A (001) slab of Bi2In2Ni3 in C2/m (10.2 Å thick) was studied in r²SCAN, where its surface energy γ equals 0.77 J/m².
In the lab, GaN (P63mc) shows an ionisation energy of 7.5 eV (p-type; sum of electron affinity and band gap). Within GGA-PBE, a (110) slab of β-gallium mononitride (9.6 Å thick) is found to have an E_vac − E_VBM of 5.76 eV.
Within optB88-vdW, Si3Ti3V2 in P63/mcm is found to have a calculated bandgap energy of 0.00 eV.
L12 Ag3Au in Pm-3m was studied in PW91, where its electronic DOS in a window of about ±0.4 eV centered on the Fermi energy equals 0.268 states/eV per atom.